{"compound": "MgIn2VO6", "space_group": "#146", "system": "Vac_In^{0} defect (site 2 of 2), 40-atom simulation cell, with respect to the elemental phases", "method": "r2SCAN+D3(BJ)-ATM", "remark": "doubtful: it includes the strain energy of another functional's geometry", "formation energy E_f [eV]": 2.46}
{"compound": "BaNb5O8", "space_group": "#83", "system": "V_Nb^{0} defect (5-fold site), 28-atom simulation cell, with respect to the elemental phases", "method": "r²SCAN", "formation energy E_f [eV]": 3.71}
{"compound": "Zr4GaGeC2", "space_group": "P-6m2", "system": "neutral Ge vacancy, 32-atom cell, from the pure elements", "method": "r²SCAN", "remark": "doubtful", "formation energy E_f [eV]": 2.31}
{"compound": "Ti8CN4", "space_group": "#166", "system": "V_Ti^{0} defect (3-fold site), 26-atom simulation cell, with respect to the elemental phases", "method": "PET-OMat-S (machine-learned potential)", "formation energy E_f [eV]": 2.68}
{"compound": "Pb8SSe3Te4", "space_group": "R-3m", "system": "neutral H interstitial, 32-atom cell, from the pure elements", "method": "LDA", "formation energy E_f [eV]": 0.83}
{"compound": "ordered InP0.75As0.25", "space_group": "#25", "system": "V_In^{0} defect (next to 1 As and 3 P), 32-atom simulation cell, with respect to the elemental phases", "method": "r²SCAN", "formation energy E_f [eV]": 4.74}
{"compound": "Pb2SnSeTe2", "space_group": "#1", "system": "Sn_Te^{0} defect (site 1 of 4), 24-atom simulation cell, with respect to the elemental phases", "method": "SCAN+rVV10", "remark": "doubtful: it includes the strain energy of another functional's geometry", "formation energy E_f [eV]": 1.40}
{"compound": "Sc2GaAlN4", "space_group": "Pm", "system": "neutral Al-on-Sc antisite (site 1 of 2), 32-atom cell, from the pure elements", "method": "HSE06", "formation energy E_f [eV]": 0.74}